Formula  Space group  System  Method  Remark  net magnetic moment μ [μB/atom]
FeAlAgCuS₄  I4̄  1:1 superlattice  hybrid DFT (HSE06)  not the ground state  0.62